| Formula | Space group | Method | max. static d_eff (all polarizations parallel) [pm/V] | Powder-averaged static SHG coefficient [pm/V] |
|---|---|---|---|---|
| NaLiGeF₆ | No. 149 | r2SCAN, static, by perturbation theory | 0.07 | 0.0458 |
| As₄S₅ | No. 4 | r2SCAN, static, by perturbation theory | 5.12 | 3.44 |
| Te2SO7 | Pmn21 | r2SCAN, static, by perturbation theory | 4.86 | 2.909 |
| chalcopyrite InGaP₂ | - | r2SCAN, static, by perturbation theory | 64.26 | 47.03 |
| Sm₄O₄Se₃ | No. 38 | r2SCAN, static, by perturbation theory | 53.26 | 29.86 |
| Ag₂WSe₄ | No. 121 | r2SCAN, static, by perturbation theory | 50.24 | 36.77 |
| ZnC3O3N5H5 | Cc | r2SCAN, static, by perturbation theory | 3.19 | 2.041 |
| Na₃BeAlSi₂O₈ | No. 18 | r2SCAN, static, by perturbation theory | 0.15 | 0.107 |
| Ge₄SiS₆ | No. 9 | r2SCAN, static, by perturbation theory | 15.28 | 9.22 |
| stannite CuZn2InS4 | I-42m | r2SCAN, static, by perturbation theory | 5.93 | 4.34 |
| C-type AlP₃O₉ | - | r2SCAN, static, by perturbation theory | 0.17 | 0.104 |
| Sr₂Bi₄Ti₅O₁₈ | No. 1 | r2SCAN, static, by perturbation theory | 15.96 | 8.23 |
| RbGa(SeO₄)₂ | No. 150 | r2SCAN, static, by perturbation theory | 2.69 | 1.86 |
| LaSiO3F | P-62c | r2SCAN, static, by perturbation theory | 1.22 | 0.843 |